First-principles data

With r²SCAN+U, we obtain for Cu₃GeO₄ (I4̄2m, No. 121) an ε″ (interband, 0.5 eV) of 11, an ε″ (interband, 0.75 eV) of 12, an ε″ (interband, 1 eV) of 5.6, an ε″ (interband, 1.25 eV) of 3.3, an ε″ (interband, 1.5 eV) of 2.1 and an ε″ (interband, 2 eV) of 1.1.

With r²SCAN, we obtain for CaIrInSn intermetallic (Amm2, No. 38) an ε″ (interband, 3 eV) of 13 and an ε″ (interband, 5 eV) of 7.8.